First-principles data

crystal  symmetry  case  method  remark  result
gaseous IrCp(CO)(PMe3)  -  name: carbonyl(cyclopentadienyl)(trimethylphosphine)iridium  r2SCAN-D4//ωB97X-D3(BJ)  not checked against measurements; the ion is at best metastable  vertical photodetachment energy of the anion 0.80 eV
gaseous FeBr(CO)4  -  name: bromotetracarbonyliron  ωB97M-V//ωB97X-D3(BJ)  not checked against measurements; the double hybrid and the other functionals disagree  EA_vert 1.65 eV; adiabatic electron affinity Eea 2.33 eV; vertical photodetachment energy of the anion 3.29 eV
substitutional N_O in a TiN(111)/o-Hf₀.₅Zr₀.₅O₂/TiN(111) stack  -  at interface 1, 1.1 Å away from the last atomic plane of the electrode, bonded to 3×Ti and 1×Zr, 6.3×10¹³ cm⁻²  LAK  one site in one model; far spins add noise; not checked against measurements  defect formation energy for electrons exchanged with the electrode Fermi level, with respect to N₂ and O₂ molecules 2.38 eV
Ti6O  P-31m  r2SCAN structure  PBEsol + Boltzmann transport with a constant relaxation time  the same calculation in r2SCAN missed its lab check on Hall coefficients for a constant mean free path; the mean Hall coefficient's sign depends on the scattering that is assumed; so anisotropic that a polycrystal's value can lie far from the mean  ordinary Hall coefficient R0 at 295 K in a weak field parallel to a (negative for electron-like carriers) -1.83 ×10⁻¹⁰ m³/C; low-field ordinary Hall coefficient RH at 295 K for B ∥ c -0.532 ×10⁻¹⁰ m³/C; orientationally averaged weak-field ordinary Hall coefficient at 295 K -1.40 ×10⁻¹⁰ m³/C
TaN  Fm-3m  in shear on (001) along [110], other stresses relaxed  RPBE  in r2SCAN the structure is unstable, or nearly so, even before it's strained  shear stress (true) at 1.4% applied shear strain 0.65 GPa; shear stress (true) at 3.5% applied shear strain 1.72 GPa; shear stress (true) at 7% applied shear strain 3.95 GPa; shear stress (true) at 10.5% applied shear strain 5.84 GPa; shear stress (true) at 14% applied shear strain 7.54 GPa; shear stress (true) at 15.8% applied shear strain 8.00 GPa
4H-carborundum  -  V(C)–N(C), 4H polytype, charge 0, spin 1/2, on the hexagonal site of C and the quasi-cubic site of C, about Cs symmetry, nucleus: N with 3 Si at 1.79 to 1.80 Å, part of the defect, 3.62 Å from the atom with the most spin  DFT-HSE06  -  spin-up minus spin-down p occupation in the atom's PAW sphere -0.004 electrons
SiF₃(SH) → SiF₂(SH) + F (gas phase)  -  -  CCSD(T)//ωB97X-D3(BJ)  not checked against measurements  bond dissociation energy (BDE) at 0 K 6.93 eV
SiH₂Br₂ adsorbed on the silicon-terminated (021) face of the C49 polymorph of TiSi₂ (a axis shortest, b axis longest)  -  -  detailed balance with unit sticking on r2SCAN+rVV10//rev-vdW-DF2  the same calculation in rev-vdW-DF2 missed its lab check on binding energies; some starts fell apart, so it may be short-lived  log10(k_des/s⁻¹) at 200 °C 12.8; log10(k_des/s⁻¹) at 300 °C 13.3; log10(k_des/s⁻¹) at 400 °C 13.6
gaseous N(OH)  -  name: hydroxonitrogen  PBE0-D3(BJ)//ωB97X-D3(BJ)  not checked against measurements  vertical IP 10.59 eV; ionization energy (adiabatic) 9.89 eV
am-InGaZnO₄  -  Zn atom (neighbours O at 1.90, 1.90 and 1.92 Å; H at 1.71 Å; nearest metal Ga at 3.12 Å; 1.71 Å from the defect) at interstitial H (charge 0; as H on metal; nearest metals Zn at 1.7 Å, Zn at 2.0 Å, Ga at 2.7 Å, Zn at 2.9 Å and In at 3.2 Å)  LAK on r2SCAN geometries  a learned potential made the glass; the isotropic part lacks core polarization; this form is never the stable one in HSE06  ⁶⁷Zn isotropic hyperfine parameter A_iso -46.6 MHz; smallest-magnitude principal component of the zinc-67 hyperfine interaction -25.0 MHz; ⁶⁷Zn hyperfine principal value (intermediate in magnitude) -50.6 MHz; ⁶⁷Zn HFC tensor principal value of greatest magnitude -64.2 MHz
aluminium  Fm3̄m, #225  Ta_Al at the (111) intrinsic stacking fault  r2SCAN (VASP)  -  Q_Bader(Ta), site nearest the fault plane -0.8 e; distance from Ta on the site closest to the fault plane to its nearest Al neighbor 2.799 Å; off-center displacement of Ta at the site closest to the fault plane 0.08 Å; tantalum Bader net charge away from the fault (bulk-like site) -0.9 e; shortest Ta–Al bond length far from the fault 2.812 Å; off-center displacement of Ta far from the fault 0.00 Å
HiPr-amd adsorbed on Co/Si-terminated CoSi2(110)  -  HiPr-amd: N,N'-diisopropylacetamidine  optB88-vdW//rev-vdW-DF2  the same calculation in rev-vdW-DF2 missed its lab check on binding energies  harmonic-oscillator adsorption free energy at 10 Pa, 200 °C -0.23 eV; harmonic-oscillator adsorption free energy at 10 Pa, 300 °C 0.10 eV; harmonic-oscillator adsorption free energy at 10 Pa, 400 °C 0.43 eV